{"formula": "intermetallic CaPt2Al9", "sg": "P6/mmm, #191", "case": "-2% biaxial strain in the (0001) plane", "xc": "GGA-PBE", "volume [Å³ per atom]": 19}
{"formula": "WSSe", "sg": "R3m", "xc": "PBE+D3(BJ)", "volume [Å³ per atom]": 19}
{"formula": "Ta5Nb", "sg": "Pmmm", "xc": "GGA-PBE", "volume [Å³ per atom]": 19}
{"formula": "LaPb2TaO6", "sg": "Amm2", "xc": "GGA-PBE", "remark": "doubtful", "hole mass (harmonic mean over directions) [m_e]": 1.028}
{"formula": "Pb2MoO5", "sg": "C2/m", "case": "-1% uniaxial strain along [010]", "xc": "r2SCAN meta-GGA", "mean electron mass [electron masses]": 1.02}
{"formula": "molybdenum boride (MoB2)", "sg": "P6_3/mmc, #194", "case": "+0.75% uniaxial strain along [1-100]", "xc": "r2SCAN meta-GGA", "density of states within about 0.4 eV of the Fermi level [states/eV per atom]": 0.271, "energy relative to the unstrained cell [meV/atom]": 0.857, "uniaxial stress, positive in tension [GPa]": 4.005}
{"formula": "hafnium niobium tin antimonide (Hf3Nb3SnSb)", "sg": "R3, #146", "xc": "PET-OMat-S (machine-learned potential)", "energy of formation [eV per atom]": -0.2}
{"formula": "MgAg2SiS4", "sg": "Pmn21", "xc": "GGA-PBE", "lowest optical phonon at the zone centre (negative if imaginary) [cm⁻¹]": 34.63}
{"formula": "tin zirconium selenide (Sn2ZrSe6)", "case": "atomically thin sheet", "xc": "GGA-PBE", "electron affinity [eV]": 5.5}
{"formula": "rubidium niobium oxide (Rb3NbO8)", "sg": "I-42m, #121", "case": "-1.5% biaxial strain in the (100) plane, other dimensions held", "xc": "r2SCAN meta-GGA", "mean distance to the nearest neighbour [Å]": 1.859, "shortest distance from O to its first shell of neighbours [Å]": 1.495, "longest distance from O to its first shell of neighbours [Å]": 1.495}
{"formula": "intermetallic Fe3Ni2", "sg": "C2/m, #12", "case": "-1.5% uniaxial strain along [001]", "xc": "SevenNet-0 (machine-learned potential)", "energy relative to the unstrained cell [meV/atom]": 1.821, "uniaxial stress, positive in tension [GPa]": -3.509}
{"formula": "Ba2ZrSnO6", "sg": "P4/mmm", "case": "+0.5% uniaxial strain along [100]", "xc": "rSCAN", "volume [Å³ per atom]": 14}
{"formula": "scandium aluminum oxide (ScAlO3)", "sg": "R3, #146", "case": "R3 order with 50% unlike pairs", "xc": "GGA-PBE", "remark": "doubtful", "mean electron mass [electron masses]": 3.71}
{"formula": "CeBaNaAsO6", "sg": "F-43m, #216", "case": "-1.5% biaxial strain in the (001) plane", "xc": "HSE06 hybrid DFT", "calculated smallest direct gap [eV]": 3.828}
{"formula": "aluminum indium gallium arsenide (AlInGa2As4)", "sg": "P-4m2, #115", "case": "-0.75% uniaxial strain along [110]", "xc": "HSE06@PBE", "calculated band gap [eV]": 1.1}
{"formula": "NiCu", "sg": "Cmmm", "xc": "GGA-PBE", "energy of formation [eV per atom]": 0.1}
{"formula": "cadmium zinc tin oxide (CdZnSnO4)", "sg": "Imma, #74", "xc": "GLLB-SC", "calculated band gap [eV]": 2.1}
{"formula": "intermetallic Zn3Ga", "sg": "Immm, #71", "case": "-1% biaxial strain in the (001) plane", "xc": "MACE-MPA-0 (machine-learned potential)", "energy relative to the unstrained cell [meV/atom]": 0.745, "mean in-plane stress, positive in tension [GPa]": -0.764}
{"formula": "rutile HfO2", "sg": "P4_2/mnm, #136", "xc": "GGA-PBEsol", "energy relative to the anatase structure [meV/atom]": 17.26}
{"formula": "barium zirconium lead oxide (Ba2ZrPbO6)", "sg": "P4/mmm, #123", "case": "-1% uniaxial strain along [001]", "xc": "GGA-PBEsol", "lattice constant a [Å]": 4.241, "lattice constant c [Å]": 8.336, "density [g/cm³]": 7.410, "mean distance to the nearest neighbour [Å]": 2.265, "shortest distance from Zr to its first shell of neighbours [Å]": 2.039, "longest distance from Zr to its first shell of neighbours [Å]": 2.121}
{"formula": "4H-SiC", "case": "+2.4% uniaxial strain along [1-100], other dimensions held", "xc": "PW91", "energy relative to the unstrained cell [meV/atom]": 8.744, "uniaxial stress, positive in tension [GPa]": 11.14}
{"formula": "tantalum vanadium nitride (TaVN2)", "sg": "P-6m2, #187", "xc": "GGA-PBEsol", "remark": "without LO-TO splitting", "top optical phonon [cm⁻¹]": 652}
{"formula": "Zr3Se5S", "case": "atomically thin sheet", "xc": "HSE03", "electron affinity [eV]": 5.0}
{"formula": "niobium tungsten molybdenum sulfide (NbWMo2S8)", "sg": "Imm2, #44", "case": "+0.5% biaxial strain in the (010) plane", "xc": "GFN1-xTB (tight binding)", "remark": "doubtful: it relaxed to a cell whose proportions differ from the given one's by over 8%", "volume [Å³ per atom]": 17}